1. Cu (Fm-3m), Mn on Cu's site at the extrinsic stacking fault on (111): r2SCAN magnetic moment of Mn at the site nearest the fault plane 3.87 Bohr magnetons, local magnetic moment on Mn in the bulk-like region away from the fault 3.86 Bohr magnetons